Compound; Symmetry; Method; Result
Ag2IrCl8; C2/m; r2SCAN+rVV10; magnetic moment 0.09 μB per atom
Ga2LaZn6; P4/mmm; r2SCAN; "electrons per atom (filled shells, La 5d) 2.5; band centre from the Fermi level (filled shells, La 5d) -2.52 eV; electrons per atom (filled shells, La 4f) 0.2; band centre from the Fermi level (filled shells, La 4f) -1.52 eV; electrons per atom (filled shells, Zn 3d) 10; band centre from the Fermi level (filled shells, Zn 3d) -7.92 eV"
CdClF2K; P4/mmm; r2SCAN; formation energy -2.33 eV per atom
Ru2Si2Sr; I4/mmm; r2SCAN; resistivity times mean free path along worst axis 32.9 ×10⁻¹⁶ Ω m²